First-principles data

K8Co3O8 (C2/m) | r2SCAN+U | formation energy: -1.42 eV per atom
Sr$_{2}$PtBr$_{8}$ (C2/m) | r2SCAN+rVV10 | formation energy: -1.41 eV per atom
Cs2Li2ThTe4 (C2/m) | r2SCAN+rVV10 | formation energy: -1.42 eV per atom
KScTe$_{2}$O$_{8}$ (C2/c) | r²SCAN | formation energy: -1.81 eV per atom
EuNi$_{9}$Ge$_{4}$ (I4/mcm) | r²SCAN | formation energy: -0.35 eV per atom
Ag$_{3}$Sn$_{4}$ (C2/m) | r²SCAN | formation energy: 0.11 eV per atom
NbCrB (Pnma) | r²SCAN | formation energy: -0.48 eV per atom
PdCu2Au2 (Cmc21) | r²SCAN | formation energy: -0.05 eV per atom